Calculations on orthorhombic ordered Cs1.75Li0.25PtBr2Cl4 in Cmm2 with HSEsol, of the electrons alone, at long wavelengths yield an optical index n of 1.770 and a birefringence Δn of 0.087.
Calculations on tetragonal PdPtIn2 in P4/mmm with r2SCAN meta-GGA yield an atomic volume of 17.6 Å^3/atom.
Calculations on monoclinic La2ThScNi4 in Pm with r2SCAN meta-GGA yield a bulk modulus B0 of 79 GPa.
With r2SCAN meta-GGA, we obtain for Be2GaGeSiN5 in C2221 a heat of formation of -0.96 eV atom⁻¹.
Calculations on triclinic Ca2Dy15I16Cl31 in P1 with optB86b-vdW yield an atomic volume of 33.8 Å^3/atom.
With r2SCAN meta-GGA, we obtain for monoclinic CaYAlGeO6 in P21 a net spin moment of 0.00 μB per atom.
Calculations on orthorhombic BaPtSn2 in Cmcm with r2SCAN meta-GGA yield a G-modulus of 21 GPa and a Young modulus of 57 GPa.
Calculations on Ta7Nb2Bi2 in I4/mmm with r2SCAN meta-GGA yield a bulk modulus B0 of 76 GPa.
With a learned potential, on a structure that the potential relaxed and DFT didn't, we obtain for Li31GdO8NCl15 in P4mm a volume after relaxation with a machine-learning interatomic potential instead of DFT of 13.17 Å^3/atom, a ΔEf with both energy and relaxation from an ML potential instead of DFT of -2.034 eV atom⁻¹ and a ML-potential decomposition energy (negative if stable, structure relaxed by the potential and not by DFT) of 69 meV atom⁻¹.
With r2SCAN meta-GGA, we obtain for interstitial H (H(i)) in orthorhombic Ni2GaSi3 in C2221 (remark: in a cell of 12 atoms) a H binding energy (one added atom) of -0.67 eV and an effective volume of one added hydrogen atom of 5.2 Å3.
Calculations on the (10-1) surface of Zr5MoN6 in C2/m with r2SCAN meta-GGA (remark: on (10−1), O next to Zr, H to N and Zr) yield an energy barrier for H2O dissociation from the molecularly adsorbed state (r²SCAN) of 0.13 eV and a H2O dissociation TS energy (r2SCAN) of -0.71 eV.
With r2SCAN+rVV10, we obtain for the (102) surface plane of tetragonal GaB3As4 in I-42m a surface energy per unit area of 1.22 J/m².